r2SCAN predicts that Y2SbAs (P4/mmm) has a bulk modulus of 71 GPa. PET-MAD-S 1.6 (machine-learned potential) gives Hf₃Cu₂Ag (#35) a bulk modulus of 121 GPa. SevenNet-l3i5+D3(BJ) (machine-learned potential) predicts that Ca₂CdI₆ (#12) has a bulk modulus of 14 GPa. PET-OMat-S (machine-learned potential) predicts that InAl4AsPSb3 (Cm) has a bulk modulus of 54 GPa. SevenNet-0 (machine-learned potential) predicts that NbCo₂Cu (#123) (remark: doubtful: it relaxed to a cell whose proportions differ from the given one's by over 8%) has a bulk modulus of 190 GPa. PBEsol predicts that Al₃GaTiO₈ (#8) has a bulk modulus of 174 GPa. SevenNet-l3i5 (machine-learned potential) predicts that SrAlSi₂ (#164) has a bulk modulus of 60 GPa. MACE-MPA-0 (machine-learned potential) gives BeZn₄SSe₄ (#160) a bulk modulus of 64 GPa. PET-MAD-S 1.6 (machine-learned potential) predicts that ordered In₀.₅Ga₀.₅S (#46) has a bulk modulus of 34 GPa. PET-OMat-S (machine-learned potential) gives Cd₂ScGe (#123) a bulk modulus of 66 GPa. SevenNet-0 (machine-learned potential) predicts that ScSnO2 (R-3m) has a bulk modulus of 79 GPa. SevenNet-0 (machine-learned potential) predicts that Ag2TaNb5O16 (P1) has a bulk modulus of 102 GPa. PBEsol predicts that Pb₃CaTe₄ (#65) has a bulk modulus of 44 GPa. PET-OMAD-S (machine-learned potential) predicts that silicon-III has a bulk modulus of 85 GPa. When Si (Ia-3) is measured, the bulk modulus is 117 GPa (Si-III (bc8), pressure derivative fixed at 5, compression). HSE06 gives Ag₈Al (#139) a bulk modulus of 92 GPa. PET-MAD-S 1.6 (machine-learned potential) predicts that In₂B₃P₄As (#160) has a bulk modulus of 94 GPa. PET-MAD-S 1.6 (machine-learned potential) gives InAl5P4As2 (P3m1) a bulk modulus of 73 GPa. PBEsol gives Au2AgZn (P4/mmm) a bulk modulus of 144 GPa. PBEsol predicts that Mg₃Ga₂O₆ (#160) has a bulk modulus of 151 GPa. MACE-MPA-0 (machine-learned potential) gives YLuO₂H₂ (#115) a bulk modulus of 138 GPa. PET-OMat-S (machine-learned potential) gives ZrRuNiAl (#216) a bulk modulus of 167 GPa. SevenNet-0 (machine-learned potential) gives CsZnBiBr₆ (#149) a bulk modulus of 12 GPa. PBEsol gives Sc₃MnPb₂ (#164) a bulk modulus of 72 GPa. PBEsol gives In₂AlAs₂Bi (#44) a bulk modulus of 51 GPa.